[r2SCAN + T-matrix and Boltzmann transport] wurtzite AlN (P63mc), interstitial Li, charge +1, no free-carrier scattering, 1e20 defects/cm³, averaged over directions (remark: this method missed its lab check on dopants that give free carriers; the defect's scattering is probably a little low): reduction in lattice thermal conductivity at room temperature = 30 %, defect contribution to the thermal resistivity at room temperature = 1.2 m K/kW
[HSE06 (partly with r2SCAN force constants) + T-matrix and Boltzmann transport] β-Ga2O3 (C2/m), As_Ga center, Ga(oct) site, charge state 0, [defect] = 1 × 10²⁰ cm⁻³, directional average (remark: the same calculation in r2SCAN missed its lab check; probably a little high, from the phonon mesh): reduction in lattice thermal conductivity at room temperature = 11 %, defect contribution to the thermal resistivity at room temperature = 7.3 m K/kW
[PBEsol (partly with r2SCAN force constants) + T-matrix and Boltzmann transport] cubic diamond (C), N_i center, defect charge +1, concentration 1e20 cm⁻³, carrier-phonon scattering not included (remark: the same calculation in r2SCAN missed its lab check on dopants that give free carriers; from a small supercell, whose images affect the defect strongly; the force constants are rough): reduction in lattice thermal conductivity at room temperature = 71 %, defect contribution to the thermal resistivity at room temperature = 1.1 m K/kW
[PBEsol (partly with r2SCAN force constants) + T-matrix and Boltzmann transport] rhombohedral ZnInGaO4 (R3m), F_O center, ordered model, O site with 1 Ga and 3 Zn neighbors, q = +1, defect density 1e20 cm⁻³, without phonon-carrier scattering, isotropic average (remark: the same calculation in r2SCAN missed its lab check on dopants that give free carriers; the defect's scattering is probably a little low; the real, disordered material conducts heat much less well; probably a little high, from the phonon mesh): reduction in lattice thermal conductivity at room temperature = 13 %, defect contribution to the thermal resistivity at room temperature = 6.5 m K/kW
[r2SCAN + T-matrix and Boltzmann transport] 4H-SiC, In_Si center, polytype 4H, site Si_h, q = -1, N_def = 1E20 cm^-3, carrier scattering excluded, direction-averaged (remark: this method missed its lab check on dopants that give free carriers; the defect's scattering is probably a little low): reduction in lattice thermal conductivity at room temperature = 61 %, defect contribution to the thermal resistivity at room temperature = 3.7 m K/kW
[PBEsol (partly with r2SCAN force constants) + T-matrix and Boltzmann transport] GaN, O_N center, defects of charge +1 at 1×10²⁰ cm⁻³, no scattering by free electrons or holes, mean over crystal directions (remark: the same calculation in r2SCAN missed its lab check on dopants that give free carriers; the defect's scattering is probably a little low): reduction in lattice thermal conductivity at room temperature = 18 %, defect contribution to the thermal resistivity at room temperature = 0.98 m K/kW
[PBEsol (partly with r2SCAN force constants) + T-matrix and Boltzmann transport] InAs, B_In center, charge q = 0, n_def = 1×10²⁰ cm⁻³ (remark: the same calculation in r2SCAN missed its lab check; the host's gap nearly or wholly closes in this functional): reduction in lattice thermal conductivity at room temperature = 36 %, defect contribution to the thermal resistivity at room temperature = 28 m K/kW
[r2SCAN + T-matrix and Boltzmann transport] diamond cubic Si (Fd-3m), interstitial Ni, neutral, 1e20 defects/cm³ (remark: this method missed its lab check; rough, as an atom is too loosely held to be harmonic): reduction in lattice thermal conductivity at room temperature = 53 %, defect contribution to the thermal resistivity at room temperature = 6.8 m K/kW
[PBEsol (partly with r2SCAN force constants) + T-matrix and Boltzmann transport] bixbyite In2O3 (Ia-3), Pt_In center, indium site of S6 point symmetry, charge q = +1, scattering from mobile carriers omitted, [defect] = 1 × 10²⁶ m⁻³ (remark: the same calculation in r2SCAN missed its lab check on dopants that give free carriers; the defect's scattering is probably a little low): reduction in lattice thermal conductivity at room temperature = 6.3 %, defect contribution to the thermal resistivity at room temperature = 5.3 m K/kW
[r2SCAN + T-matrix and Boltzmann transport] cubic BAs, H_As center, 1×10²⁰ cm⁻³ neutral defects, H displaced from the lattice site after relaxation (remark: this method missed its lab check): reduction in lattice thermal conductivity at room temperature = 93 %, defect contribution to the thermal resistivity at room temperature = 9.2 m K/kW
[PBEsol (partly with r2SCAN force constants) + T-matrix and Boltzmann transport] MgO, Zn_i center, defect charge +2, concentration 1e20 cm⁻³, carrier-phonon scattering not included (remark: the same calculation in r2SCAN missed its lab check on dopants that give free carriers; the defect's scattering is probably a little low): reduction in lattice thermal conductivity at room temperature = 43 %, defect contribution to the thermal resistivity at room temperature = 14 m K/kW
[r2SCAN + T-matrix and Boltzmann transport] GaAs, Si_Ga center, defect charge +1, concentration 1e20 cm⁻³, carrier-phonon scattering not included (remark: this method missed its lab check on dopants that give free carriers; the defect's scattering is probably a little low): reduction in lattice thermal conductivity at room temperature = 18 %, defect contribution to the thermal resistivity at room temperature = 5.3 m K/kW
[PBEsol (partly with r2SCAN force constants) + T-matrix and Boltzmann transport] beta-Si3N4, Sb_Si center, defects of charge +1 at 1×10²⁰ cm⁻³, no scattering by free electrons or holes, mean over crystal directions (remark: the same calculation in r2SCAN missed its lab check on dopants that give free carriers; the defect's scattering is probably a little low; may not be converged in the phonon mesh; this method makes the pure crystal's conductivity far too high; a defect's relative effect may be much too large): reduction in lattice thermal conductivity at room temperature = 63 %
[PBEsol (partly with r2SCAN force constants) + T-matrix and Boltzmann transport] α-Al2O3 (R-3c), K_Al center, off-centre K configuration, q = -2, n_def = 1 × 10^20 cm^-3, phonon–electron scattering omitted, directional avg. (remark: the same calculation in r2SCAN missed its lab check on dopants that give free carriers; the defect's scattering is probably a little low): reduction in lattice thermal conductivity at room temperature = 25 %, defect contribution to the thermal resistivity at room temperature = 8.9 m K/kW
[HSE06 (partly with r2SCAN force constants) + T-matrix and Boltzmann transport] Ge, F_i center, defect charge -1, concentration 1e20 cm⁻³, carrier-phonon scattering not included (remark: the same calculation in r2SCAN missed its lab check on dopants that give free carriers): reduction in lattice thermal conductivity at room temperature = 18 %, defect contribution to the thermal resistivity at room temperature = 3.4 m K/kW
[HSE06 (partly with r2SCAN force constants) + T-matrix and Boltzmann transport] c-BP, Ge_B center, defect charge +1, concentration 1e20 cm⁻³, carrier-phonon scattering not included (remark: the same calculation in r2SCAN missed its lab check on dopants that give free carriers; from a small supercell, whose images affect the defect strongly): reduction in lattice thermal conductivity at room temperature = 66 %, defect contribution to the thermal resistivity at room temperature = 3.6 m K/kW
[r2SCAN + T-matrix and Boltzmann transport] AlAs, Zn_Al center, defect charge -1, concentration 1e20 cm⁻³, carrier-phonon scattering not included (remark: this method missed its lab check on dopants that give free carriers; the defect's scattering is probably a little low): reduction in lattice thermal conductivity at room temperature = 51 %, defect contribution to the thermal resistivity at room temperature = 10 m K/kW
[PBEsol (partly with r2SCAN force constants) + T-matrix and Boltzmann transport] cubic BN, Cu-for-B substitution, net charge -2 per defect, number density 1 x 10^20/cm^3, scattering by free charge carriers excluded (remark: the same calculation in r2SCAN missed its lab check on dopants that give free carriers; the defect's scattering is probably a little low; from a small supercell, whose images affect the defect strongly): reduction in lattice thermal conductivity at room temperature = 61 %, defect contribution to the thermal resistivity at room temperature = 1.8 m K/kW
[r2SCAN + T-matrix and Boltzmann transport] zinc-blende Ge0.5Si0.5, Fe_Ge center, ordered cell, 1 × 10²⁰ defects per cm³, each with charge -1 and 1 unpaired spin, no phonon scattering by free carriers (remark: this method missed its lab check on dopants that give free carriers; leaves out scattering by the defect's spin or reorientation; rough, as its electronic state depends on the k-points; the real, disordered material conducts heat much less well): reduction in lattice thermal conductivity at room temperature = 77 %, defect contribution to the thermal resistivity at room temperature = 26 m K/kW
[PBEsol (partly with r2SCAN force constants) + T-matrix and Boltzmann transport] GaP, Si_Ga center, defect charge +1, concentration 1e20 cm⁻³, carrier-phonon scattering not included (remark: the same calculation in r2SCAN missed its lab check on dopants that give free carriers; the defect's scattering is probably a little low): reduction in lattice thermal conductivity at room temperature = 32 %, defect contribution to the thermal resistivity at room temperature = 4.8 m K/kW
[PBEsol (partly with r2SCAN force constants) + T-matrix and Boltzmann transport] ZnO, vacancy on the O sublattice, defects of charge +2 at 1×10²⁰ cm⁻³, no scattering by free electrons or holes, mean over crystal directions (remark: the same calculation in r2SCAN missed its lab check on dopants that give free carriers; the defect's scattering is probably a little low; a lower structure may have been missed; this charge state may not be the stable one): reduction in lattice thermal conductivity at room temperature = 43 %, defect contribution to the thermal resistivity at room temperature = 16 m K/kW
[PBEsol (partly with r2SCAN force constants) + T-matrix and Boltzmann transport] rutile SnO2 (P42/mnm), Mo_Sn center, defects of charge +2 at 1×10²⁰ cm⁻³, no scattering by free electrons or holes, mean over crystal directions (remark: the same calculation in r2SCAN missed its lab check on dopants that give free carriers; the defect's scattering is probably a little low; the change in the bonds probably reaches beyond the atoms calculated): reduction in lattice thermal conductivity at room temperature = 29 %, defect contribution to the thermal resistivity at room temperature = 10 m K/kW
[r2SCAN + T-matrix and Boltzmann transport] InP, I_P center, defect charge +2, concentration 1e20 cm⁻³, carrier-phonon scattering not included (remark: this method missed its lab check on dopants that give free carriers; the defect's scattering is probably a little low): reduction in lattice thermal conductivity at room temperature = 71 %, defect contribution to the thermal resistivity at room temperature = 38 m K/kW
[HSE06 (partly with r2SCAN force constants) + T-matrix and Boltzmann transport] AlSb, Si_Sb center, defect charge -1, concentration 1e20 cm⁻³, carrier-phonon scattering not included (remark: the same calculation in r2SCAN missed its lab check on dopants that give free carriers; the defect's scattering is probably a little low): reduction in lattice thermal conductivity at room temperature = 50 %, defect contribution to the thermal resistivity at room temperature = 15 m K/kW